| Crystal | System | Theory | Remark | Electronic energy change on forming the intermediate adduct from the isolated reactants [kJ/mol] |
|---|---|---|---|---|
| aqueous cleavage of the Si-Cl bond of Si(SiH3)3-Cl (a cluster model of silicon after a halogen's etch) by HO2⁻ (keeping its O-O bond) | 3 additional explicit water molecules, 1 M etchant, associative mechanism | ωB97M-V/SMD//B3LYP-D4 | this method missed its lab check | -124.9 |